gaseous SbH⁻, doublet, anion of: antimony monohydride; ωB97X-D3(BJ); Sb-H distance 1.726 Å
Ga + As system (two neutral atoms in free space), head-on impact, CM-frame energies, lowest electronic state obtained; scalar-relativistic MP2 (remark: not checked against measurements); distance of closest approach (at 1 eV) 1.761 Å; distance of closest approach (at 3 eV) 1.660 Å; distance of closest approach (at 10 eV) 1.477 Å; distance of closest approach (at 30 eV) 1.258 Å; distance of closest approach (at 100 eV) 1.004 Å; distance of closest approach (at 300 eV) 0.798 Å
amorphous mixed oxide of indium, gallium and zinc in the atomic proportions 1:2:1, In atom (neighbours O at 2.10, 2.10, 2.11, 2.16 and 2.28 Å; nearest metal Zn at 2.91 Å; 2.39 Å from the defect) at an O vacancy (charge +1; the missing O was bonded to 1 In, 2 Ga and 1 Zn; nearest metals Ga at 1.8 Å, In at 2.4 Å, Ga at 2.4 Å, Zn at 2.4 Å and Ga at 3.5 Å); HSE06 on r2SCAN geometries (remark: not checked against measurements; a learned potential made the glass; this method's Ga and In couplings were 30 to 70% too small in two measured radicals; the isotropic part lacks core polarization; this form is never the stable one in HSE06); isotropic ¹¹⁵In hyperfine coupling 122 MHz; principal ¹¹⁵In hyperfine value (smallest in size) 113 MHz; principal ¹¹⁵In hyperfine value (middle in size) 114 MHz; principal ¹¹⁵In hyperfine value (largest in size) 139 MHz
reaction Mo(CH3NCH2)(N(CH3)2)3* → Mo(N(CH3)2)3* + CH3NCH2* on Si-terminated Mo3Si(110); optB88-vdW//rev-vdW-DF2 (remark: this method puts whole depositions too far uphill); reaction energy (each species adsorbed separately) -1.07 eV
AlN(10-10) surface with each top-layer Al capped by one NH2 and each top-layer N by one H, band of the symmetric N-H stretch of weakly hydrogen-bonded NH2 bonded to Al and Hf (one mode per cell) at the reacting site after the step N-H* + Hf(NMe2)4 → N-Hf(NMe2)3* + HNMe2, 0.9 nm² supercell; r2SCAN+rVV10 (remark: noisy force constants; the product may have lower forms; rough for a hydrogen-bonded group); anharmonic wavenumber (Morse estimate) 3205 cm-1
gas-phase reaction [InMe2(SH)]2 → 2 InMe2(SH); CCSD(T)//PBE0-D3(BJ) (remark: not checked against measurements); dissociation enthalpy at 298 K 140.3 kJ/mol
hydroxylated α-Al2O3(0001), with 15.3 bridging OH per nm², band of the bend of OH bonded to two Al (the highest in wavenumber of 3 such; 4 modes per cell) at the reacting site before the step O-H* + O-HfCl3* → (O)2HfCl2* + HCl (earlier: HfCl4 binds at O-H and loses Cl as HCl), 1.4 nm² cell; DFT (PBEsol) (remark: not checked against measurements); infrared intensity (per cell, field normal to the surface) 63 km/mol
missing O atom with 2 H atoms added, near the boundary of amorphous SiO2 on amorphous InGaZnO4, 3.3 Å into the a-InGaZnO4 from interface 1; r2SCAN meta-GGA (remark: one site in one model; includes a wider rearrangement of the stack; a lower structure may be missing; not checked against measurements); binding energy (positive if bound) relative to 2 free H atoms (charge +2 before and after) 5.01 eV